DFT results

## (0001) surface of β-Si3N4 bearing 6.0 NH2 and 6.0 NH per nm², after 0.7 NH2 per nm² were replaced by Br, lateral cell area of 1.50 nm²
r2SCAN+rVV10 results
remark: from a provisional projection
avg. ICOHP (Si–N back bonds, intact), before modification, surface Si binding 1 added Br: -8.21 eV
mean ICOHP of the intact Si–N back bonds after modification, for surface Si bonded to 1 added Br: -8.33 eV

## AlN(10-10), with one F on each top Al and one H on each top N, after replacing 1.1 N per nm² by 3 F each, lateral cell area of 0.93 nm²
r2SCAN+rVV10 results
remark: a rebuilt layer, which a real surface needn't reach; from a provisional projection
avg. ICOHP (Al–N back bonds, intact), before modification, surface Al binding 1 added F: -5.63 eV
mean ICOHP of the intact Al–N back bonds after modification, for surface Al bonded to 1 added F: -5.89 eV